DFT results

At the rev-vdW-DF2 level, Ru(CH₃)Cl₃ adsorbed on the Al/Ru termination of RuAl(110) shows a d(Ru_ads–Al_surf), shortest of 2.31 Å, a minimum Ru(ads)-Ru(surf) bond distance of 2.84 Å, a d(C_ads–Ru_surf), shortest of 2.31 Å, a d(H_ads–Ru_surf), shortest of 1.79 Å, a d(Cl_ads–Ru_surf), shortest of 2.37 Å and a length of the Ru–C bond in the adsorbed state of 2.07 Å.